{"compound": "SrZnCl4", "space_group": "I41/a", "method": "r²SCAN+rVV10", "formation energy [eV/atom]": -2.19}
{"compound": "rhombohedral CuGaF₆", "space_group": "R3̄", "method": "r²SCAN+U", "formation energy [eV/atom]": -2.23}